Crystal  Space group  Case  Theory  Remark  Lowest charge at which the defect is stable [e]
monoclinic HfO2  #14  defect pair of sulfur substituting for oxygen and sulfur substituting for oxygen  HSE06  a level of S_O–S_O may be missing; shallow levels aren't counted  -1